DFT results

YNiAg (No. 63) by DFT (r2SCAN) -> calculated band gap 0.00 eV
TbCu4Al8 (No. 139) by DFT (r2SCAN) -> mass density 5.37 g/cc, energy relative to competing phases -8 meV atom⁻¹, density of states at the Fermi level 0.25 per eV per atom
InGa3N4 (No. 8), In-site Pd by the study of a defect in DD-RSH-CAM (with r2SCAN's lattice and size correction) -> E_C − E_D (DD-RSH-CAM) 1.60 eV, DD-RSH-CAM acceptor transition level of the defect relative to the valence band maximum 2.15 eV, DD-RSH-CAM depth of the defect's deepest level from the nearer band edge 0.85 eV
chromium aluminum carbide MAX phase by PBEsol, Reuss's bound at 300 K -> Reuss lower bound on the bulk modulus at room temperature from GGA-PBEsol 192.6 GPa; vs observed: bulk modulus 138 GPa (sound velocities)
Co2ZnB (C2/m) by DFT (PBEsol) -> average volume per atom 9.6 A^3/atom
(110) inverse trirutile Cr2WO6 surface (No. 136) by r2SCAN+U (remark: with the H2O split) -> H2O adsorption energy at a metal or metalloid cation site -2.50 eV
(151) Zr2CuGe4 surface (No. 63) by DFT (r2SCAN) -> work function Φ 4.30 eV
(110) FeCo2B surface (No. 62) by RPBE -> energy of oxygen adsorption with the revised Perdew–Burke–Ernzerhof (RPBE) functional -0.81 eV, energy of carbon adsorption with the revised Perdew–Burke–Ernzerhof (RPBE) functional 1.52 eV, ΔE_C* − ΔE_O* (RPBE) 2.327 eV
SrIn2Se2S2 (No. 66) by the study of doping limits (r2SCAN+rVV10, against HSE06's band edges) -> E_F − E_V at the p-type doping limit 0.54 eV
Sr15Ni16MoO48 (No. 1) by r2SCAN+U -> bulk modulus B 92 GPa
tetradymite-type Sb2Te2Se (No. 166) by r2SCAN+D4 -> mass density 6.13 g/cc, energy relative to competing phases -12 meV atom⁻¹
LaMgGeSi (I41/amd), interstitial Cl by DFT (r2SCAN) -> binding energy (BE) of one additional Cl atom 1.91 eV, relaxation volume of one Cl interstitial 15.3 Å^3, total magnetic moment of the cell with one extra Cl atom relative to the pristine cell 0.00 μB
(110) Pd6B surface (No. 15) by DFT (r2SCAN) -> work function Φ 4.53 eV
Mg3ZnSe4 (P-43m) by r2SCAN+rVV10 -> γ_(001) for the most stable termination 0.639 J m⁻²
K3BiTe3 (No. 198) by r2SCAN+rVV10, harmonic -> lowest zone-centre optical mode frequency calculated with r2SCAN (negative if imaginary) 25 cm⁻¹, highest optical phonon frequency at the Gamma point calculated with r2SCAN without LO/TO splitting 149 cm⁻¹, lowest phonon frequency at cell-doubling wave vectors from r2SCAN (negative values denote imaginary modes) 19 cm⁻¹, largest imaginary phonon frequency (r2SCAN, given as negative, 0 if none) 0 cm⁻¹, maximum phonon energy ħω_max (r²SCAN) 155 cm⁻¹, phonon DOS centroid (r2SCAN) 90 cm⁻¹
RhSnS (No. 14) by DFT (r2SCAN) -> mass density 7.49 g/cc, energy relative to competing phases -5 meV atom⁻¹, crystal binding energy relative to isolated atoms 4.49 eV/atom
Zn4Ni5Te3O18 (No. 143) by r2SCAN+U -> average volume per atom 10.6 A^3/atom
(100) antiperovskite Ti3TlN surface by PET-MAD -> ΔE_ads of undissociated H2O (relaxed and computed with an ML potential) -0.75 eV
Y2Mg2Os (No. 139) by r2SCAN+rVV10 -> E_f -0.17 eV/atom
CoCu3Al6 (No. 156) by DFT (r2SCAN) -> net magnetization 0.00 μ_B/atom
Sr3In2P4 (No. 58) by G0W0@r2SCAN -> calculated G₀W₀ gap 1.54 eV
Zr12TiSn3O32 (No. 217) by hybrid DFT (HSE06) -> calculated band gap 5.36 eV
RbSbTe2 (No. 166) by G0W0 with spin-orbit coupling -> calculated band gap 1.15 eV
HfTi5N6 (C2/m) by r2SCAN+rVV10 -> net magnetization 0.00 μ_B/atom
Ti2VO4 (No. 43), neutral Ti monovacancy by r2SCAN+U -> total magnetic moment difference (cell with one vacancy minus perfect cell) 2 μB
Tl2PbW2O8 (No. 166) by r2SCAN+rVV10 -> average volume per atom 17.3 A^3/atom
Y26S27 (Fm-3m), no spin by r2SCAN+rVV10 -> E_f -2.33 eV/atom
(201) La4Ti5Si4O22 surface (No. 12) by r2SCAN+U -> ΔE_H* (anion site) -0.08 eV
La3SbSe2 (No. 71) by DFT (r2SCAN) -> calculated band gap 0.00 eV
Hg4CdTeSe4 (I-4m2), (116) surface by r2SCAN+rVV10 -> surface formation energy 0.34 J m⁻²
CsBiHgTe3 (No. 63), neutral Te monovacancy, Te-rich by r2SCAN+rVV10 -> E_form 1.37 eV
(110) Sn7SbO16 surface (No. 71) by DFT (r2SCAN) -> surface formation energy 1.32 J m⁻²